HSE06 on r²SCAN+rVV10 geometries run on bilayer α-In2Se3 with AcBbA BcCaB stacking (tetrahedral sides facing each other), under 0.5 GPa of vertical compressive stress, atomic planes lettered upward, capitals mark anions (remark: not checked against measurements; a layer's own planes slip at some shifts, so it may keep its form only by symmetry) finished: ⟨φ⟩_top − ⟨φ⟩_bottom (layer averages of the electrostatic potential at the atoms) = 0.1 mV